Simulation summary

Formula; Space group; Case; Method; Remark; Result
Ga3Al2P4Sb; R3m, no. 160; -; hybrid DFT (HSE06); -; cell volume per atom 22.0 Å3/atom
MnOsAl; P4/nmm, no. 129; -; PBEsol+DMFT; -; "largest screened d-shell local moment in the paramagnetic phase 0.550 μ_B; largest instantaneous d-shell magnetic moment 2.042 μ_B; mass enhancement m*/m 1.373"
ordered MgSe0.5Te0.5; I-42d, no. 122; -2.4% biaxial strain parallel to (001); DFT (r2SCAN); -; "ΔE vs. the undeformed cell 4.852 meV atom⁻¹; average of the two in-plane principal stresses (tension taken as positive) -1.118 GPa"
Y2Ag2Ga; Cmmm; -; hybrid DFT (HSE06); -; wavenumber of the lowest-lying optical phonon at the Brillouin zone centre (negative if imaginary) 59.65 cm-1
Hf3NbCN3; Pm-3m, no. 221; -; DFT-PBEsol; -; bulk elastic modulus 285 GPa
ordered Mg0.5Hg0.5O; R-3m, no. 166; -; DFT (LDA); -; "stiffness matrix element C13 66.77 GPa; stiffness matrix element C33 455.2 GPa; stiffness matrix element C44 4.78 GPa; Poisson's ratio νH in the Hill approximation 0.378"
Zr2As; P-62m, no. 189; lattice fixed to that of Ti2As; DFT (r2SCAN); -; computed band-gap energy 0.00 eV
MgScRh; I4mm, no. 107; -; DFT (LDA); -; cell volume per atom 17.5 Å3/atom
Ca3PdAl3Ge2; P-62m, no. 189; -; MACE-MPA-0 (machine-learned potential); -; wavenumber of the lowest-lying optical phonon at the Brillouin zone centre (negative if imaginary) 92.06 cm-1
AgGeTaO5; C2/c, no. 15; -; DFT (r2SCAN); doubtful; directionally averaged hole effective mass (harmonic mean) 4.512 m_e
KIBr2; R-3m, no. 166; -; hybrid DFT (HSE06); -; "computed smallest valence-to-conduction band gap at the same k-point 3.225 eV; directionally averaged hole effective mass (harmonic mean) 1.415 m_e; stiffness matrix element C11 9.64 GPa; stiffness matrix element C12 11.61 GPa; stiffness matrix element C13 5.82 GPa; stiffness matrix element C33 10.20 GPa"
matlockite-type PbFBr; -; -; r²SCAN+SOC; -; formation energy from the elements -1.81 eV per atom
CsRbSnBrCl3I2; C2, no. 5; -; TASK; doubtful; directionally averaged hole effective mass (harmonic mean) 1.542 m_e
Hf2PdSb3; P-4m2; -; rev-vdW-DF2; -; density of states N(E) averaged over approximately EF ± 0.2 eV 0.541 states/eV per atom
ScNbO4; C2/m; +0.8% biaxial strain in the (001) plane; hybrid DFT (HSE06); -; cell volume per atom 13.8 Å3/atom
MgMnGe; P4/nmm, no. 129; -; PBEsol+DMFT; -; "largest screened d-shell local moment in the paramagnetic phase 3.009 μ_B; largest instantaneous d-shell magnetic moment 3.288 μ_B"